Computed values

Compound  Case  Method  Remark  Mean H-N ICOHP for added H bonded to 1 N [eV]  Mean H-N bond order (ICOBI) for added H bonded to 1 N
GaN(10-10) whose top Ga and N atoms carry one NH$_2$ and one H respectively, after adsorbing 6.1 HCl per nm²  0.99 nm² supercell  r2SCAN+rVV10  from a provisional projection  -8.45  0.79
β-Si$_3$N$_4$(0001) surface with OH and NH densities of 6.0 and 6.0 per nm², after 1.3 HF per nm² were adsorbed  1.50 nm² supercell  r2SCAN+rVV10  a rebuilt layer, which a real surface needn't reach; from a provisional projection; the starting surface has a lower form  -8.75  0.87